First-principles data

We ran the RPA on formation and cohesion (on r²SCAN's orbitals) on tetragonal BiIn2Sb (space group I-42d) and found that its random-phase-approximation (RPA) formation energy is -0.08 eV per atom and its cohesive energy E_coh from ACFDT-RPA is 2.63 eV per atom.